## Zr2MoSi6 (C222), (001) surface, 13.4 Å film
LDA results
vacuum work function: 3.8 eV

## MoTa2Ti6 (P-3), (0001) surface, film 11.2 angstroms in thickness
N12 results
vacuum work function: 3.1 eV

## LaIrAs2, (11-20) film, about 10 Å thick (on the ordered crystal's own axes)
HISS results
vacuum work function: 3.9 eV

## Ag3AuIn (R3m), (11-20) surface, film 7.4 angstroms in thickness
r²SCAN results
vacuum work function: 4.2 eV

## SnTaTi, (001) slab, around 7 angstroms thick, outermost tin swapped out for aluminum
vdW-DF2 results
vacuum work function: 4.7 eV

## AlCoTi (Cmcm), (001) surface, film 4.0 angstroms in thickness
r²SCAN results
vacuum work function: 4.2 eV

## PtV2 (Fmmm), (001) surface, film 17.6 angstroms in thickness
optB88-vdW results
vacuum work function: 4.6 eV

## GeS4Sc5, (110) slab, around 12 Å thick, {210} surface in the parent cubic setting
GGA-PBEsol results
vacuum work function: 2.8 eV

## Pd2PtSn2 (Cmc21), (100) surface, film 6.5 angstroms in thickness
r²SCAN results
vacuum work function: 4.6 eV

## Al4AuBa2Pt (Amm2), (010) surface, film 6.4 angstroms in thickness
HSE results
vacuum work function: 2.5 eV

## V2W5 (C2/m), (001) surface, film 6.9 angstroms in thickness
GGA-PBEsol results
vacuum work function: 4.0 eV

## CMo2, (11-20) slab, around 10 angstroms thick, outermost molybdenum swapped out for tungsten
GGA-PBEsol results
vacuum work function: 4.4 eV

## Al4MgY, (100) slab, ~9 Å thick ({11-20} of the parent hexagonal lattice)
BLYP results
vacuum work function: 3.3 eV

## AuSb2S2 (P21/m), sheet, 1 layer
HISS results
remark: doubtful
vacuum work function: 5.8 eV

## Ga4ScTa2, (101) slab, slab thickness of about 13 Å, indexed in the ordered cell, Ga atoms nearest the surface replaced with In
HLE17 results
vacuum work function: 5.0 eV

## Au2Sn3 (R-3c), (10-11) surface, film 8.8 angstroms in thickness
r²SCAN results
vacuum work function: 4.4 eV